Calculated properties

When a neutral silicon vacancy defect (site 8 of 9) in SnGe4Si9 [No. 160] (42-atom simulation cell) is calculated with r2SCAN, the near-Fermi-level density of states (DOS, window half-width ≈ 0.4 eV) is 0.121 states/eV per atom.
When a neutral boron vacancy defect in Ba2SrPt7B2 [No. 12] (36-atom simulation cell) is calculated with r2SCAN+rVV10, the near-Fermi-level density of states (DOS, window half-width ≈ 0.4 eV) is 0.293 states/eV per atom.
When Hf3Zr3MnSn2 [No. 157] is calculated with AM05, the near-Fermi-level density of states (DOS, window half-width ≈ 0.4 eV) is 1.008 states/eV per atom.
When neutral antisite copper on the nickel sublattice in NiAg2Cu4 [No. 107] (35-atom simulation cell) is calculated with r2SCAN+rVV10, the near-Fermi-level density of states (DOS, window half-width ≈ 0.4 eV) is 0.372 states/eV per atom.